DFT results

PET-OMAD-S (machine-learned potential) run on Ga2AgCuPt4 (#65) finished: mixing enthalpy with respect to I4/mmm Pt2CuGa and I4/mmm Pt2AgGa = 10.12 meV/atom